Computed values

Formula	Space group	Case	Functional	Remark	Surface energy [J/m2]
ordered Hg₀.₅Zn₀.₅GeAs₂(100) slab	I4̄	-	r²SCAN	-	0.61
NiRhBe₂(210) slab	Fm3̄m	without spin polarization	r²SCAN	-	2.82
As4Se3	Pnma	(100) surface	r2SCAN+rVV10	-	0.18
2H-CuCoO₂(101̄0) slab	-	without spin polarization	PBEsol	-	1.20
BaAl₅(101̄0) slab	P6/mmm	-	PBEsol	-	0.90
InTa7O19	P-6c2	(10-12) surface	r²SCAN	-	1.18
In7VSe20	P1	(1-10) surface	r2SCAN+rVV10	-	0.15
Ti3MoC3	Cmcm	(001) surface	PBEsol	-	1.94
GeI₂Cl(331̄) slab	C2/m	-	r2SCAN+rVV10	-	0.10
Mg₂GaPN₄(120) slab	Pmn2₁	-	r²SCAN	-	1.61
AgGa16Sn7O32	Cm	(010) surface	r²SCAN	-	0.77
AuGeTe(201) slab	P2₁3	-	r2SCAN+rVV10	perhaps lowered by a distortion	0.65
wolframite-type magnesium molybdate(111) slab	-	-	r²SCAN	-	0.76
ZrAuZn2	Fm-3m	(110) surface	r²SCAN	-	1.05
Er2Os	Pnma	(100) surface	r²SCAN	-	1.15
Fe₈Co(321) slab	I4/mmm	-	r²SCAN	-	2.73
tetraphosphorus hexaoxide(110) slab	I4̄3m	-	r2SCAN+rVV10	-	0.07
AuCu3-type PrSn₃(221) slab	-	-	r2SCAN+rVV10	-	0.72
Na₂Sr₆Ni(211) slab	Fm3̄m	without spin polarization	r²SCAN	-	0.36
Ta₃AlN(130) slab	Cmcm	-	r²SCAN	-	1.84
BaRh₆B₄(101̄0) slab	P6/mmm	-	r²SCAN	-	1.48
YCoNi(103) slab	Imma	-	r²SCAN	-	1.59
PrTiSbO₆(101̄1) slab	P312	-	r²SCAN	-	1.03
MgIn₂GeO₆(011̄2) slab	R3	-	r²SCAN	may be polar	1.44
MgFeCrO₄(103) slab	Imma	-	r2SCAN+U	may be polar	1.74
dibromodichlorosilane(201̄) slab	C2/c	-	r2SCAN+rVV10	-	0.10
A15 Nb₃Sb(100) slab	-	-	PBEsol	-	2.30
Li2CaO2	P-3m1	(0001) surface	r²SCAN	-	0.72
YRh₂(101̄3) slab	P6₃/mmc	-	r2SCAN+rVV10	-	2.12
Y₇ScCr₈Te₈O₄₈(101̄2̄) slab	P1̄	-	r2SCAN+U	may be polar	1.33
CuHg₂BSe₄(103) slab	I4̄	-	r²SCAN	-	0.32
SrMg₅(213̄1) slab	P6/mmm	-	r²SCAN	-	0.74